Simulation summary

- Mg2SeTe [P3m1], -1.5% biaxial strain in the (0001) plane: QSGW calculated smallest valence-to-conduction band gap at the same k-point 3.664 eV
- BaSr3O4 [Pm-3m], +2% biaxial strain in the (001) plane, other dimensions held: r2SCAN calculated smallest valence-to-conduction band gap at the same k-point 2.896 eV
- RbICl₂ [P6₃/mmc], constrained to the KICl₂ lattice: HSE06 calculated smallest valence-to-conduction band gap at the same k-point 3.350 eV
- rhombohedral BiFeO₃: HSE06 calculated smallest valence-to-conduction band gap at the same k-point 3.567 eV, largest local magnetic moment (spin contribution) 4.065 μ_B; vs observed: ordered moment 3.8 μB (for Fe, approximate)